DFT results

According to DD-PBE0 on HSE06 geometries, Hf on Al's site next to S on N's site in wurtzite AlN in P63mc (charge +1, spin 1/2, about Cs symmetry, nucleus: Al with 3 N at 1.85 to 1.86 Å and 1 S at 2.21 Å, 3.83 Å from the atom with the most spin) has a ²⁷Al C_Q of 11.3 MHz and a N↑ − N↓ in the atom's Voronoi cell of 0.024 electrons.